DFT results

| compound | symmetry | method | average Bader charge of N [e] | average Bader charge of H [e] | average Bader charge of Ce [e] | average Bader charge of C [e] | average Bader charge of F [e] |
|---|---|---|---|---|---|---|---|
| C2H10Ce2F10N2 | C2/c | r²SCAN+rVV10 | -1.16 | 0.35 | 2.69 | 0.30 | -0.71 |